Computed values

Within HSE06 hybrid DFT, Si incorporated on the Hf sublattice complexed with Ti incorporated on the Hf sublattice in monoclinic hafnium dioxide in P2_1/c, No. 14 (charge -1, spin 1/2, about C1 symmetry, nucleus: Hf with 7 O at 2.06 to 2.24 Å, 3.34 Å from the atom with the most spin) (remark: hardly checked against measurements for such a metal; the isotropic part lacks core polarization) is found to have a smallest-magnitude principal value of the ¹⁷⁷Hf hyperfine tensor of 4.19 MHz, a principal component of A(¹⁷⁷Hf) with the second-largest magnitude of 4.53 MHz and a ¹⁷⁷Hf principal hyperfine coupling constant (largest in magnitude) of 4.77 MHz.